Simulation summary

Ra2AsI (R-3m) / PBEsol / bulk modulus: 25 GPa
CaYNi2As2 (P-3m1) / PET-OMat-S (machine-learned potential) / bulk modulus: 85 GPa
ZrNbSn2Sb2 (P4mm) / PBEsol / bulk modulus: 107 GPa
GaInOSe2 (Cc) / r2SCAN (remark: doubtful: it relaxed to a cell whose proportions differ from the given one's by over 8%) / bulk modulus: 14 GPa
MgCdAl4O8 (F-43m) / PBEsol / bulk modulus: 190 GPa
AgRhRu2 (Pmmm) / PET-OMAD-S (machine-learned potential) / bulk modulus: 203 GPa
NiLaSb (F-43m) / PET-OMat-S (machine-learned potential) / bulk modulus: 82 GPa
InGa3Te10 (Cm) / rVV10 / bulk modulus: 22 GPa
Ag2Pd4La (I4/mmm) / PBEsol / bulk modulus: 134 GPa
Ru2CaSiGe (I4mm) / PBEsol / bulk modulus: 123 GPa
ZnCuRu (P4/nmm) / PBEsol / bulk modulus: 178 GPa
Ti3Ta3C4Si2 (P3m1) / PET-OMAD-S (machine-learned potential) / bulk modulus: 204 GPa
InBPAs (Pmm2) / r2SCAN / bulk modulus: 92 GPa
WNbCrN3 (P3m1) / PBEsol (remark: not the ground state; doubtful) / bulk modulus: 359 GPa
Ga2AlCu3O6 (C2/m) / PBEsol / bulk modulus: 172 GPa
Ba2CdH6 (Fm-3m) / vdW-DF3-opt2 / bulk modulus: 38 GPa
YbPdLi4 (F-43m) / PBEsol / bulk modulus: 32 GPa
Sc2GeN (P63/mmc) / HSE06 / bulk modulus: 133 GPa
Fe2Ca2Ge2C (C2/m) / PET-OMat-S (machine-learned potential) / bulk modulus: 73 GPa
Al4ZnP4S (R3m) / PBEsol / bulk modulus: 84 GPa
Ca2BaO3 (Immm) / PBEsol / bulk modulus: 86 GPa
Rh (R-3m) / r2SCAN / bulk modulus: 282 GPa [experiment: Rh (Fm-3m): bulk modulus 274.68 GPa]
LuLa3Se4F4 (Imm2) / PET-MAD-S 1.6 (machine-learned potential) / bulk modulus: 44 GPa
AlPtCaSr (R3m) / PBEsol / bulk modulus: 28 GPa
Sn3Ge3Se4Te2 (Cm) / PBEsol / bulk modulus: 41 GPa
Cu2NiFe (I-4m2) / EAM (force field) / bulk modulus: 132 GPa
ZrAgSn (P63mc) / MACE-MPA-0 (machine-learned potential) / bulk modulus: 87 GPa
Mg2AgCa3 (P4/mmm) / MACE-MPA-0 (machine-learned potential) / bulk modulus: 26 GPa
VNbY2O8 (I-4) / PET-OMat-S (machine-learned potential) / bulk modulus: 134 GPa
CaMgLaAg (F-43m) / PET-MAD-S 1.6 (machine-learned potential) / bulk modulus: 37 GPa
LuTi2TaO8 (I-4m2) / PBEsol / bulk modulus: 201 GPa
BaAuSi3 (I4mm) / SevenNet-0 (machine-learned potential) / bulk modulus: 77 GPa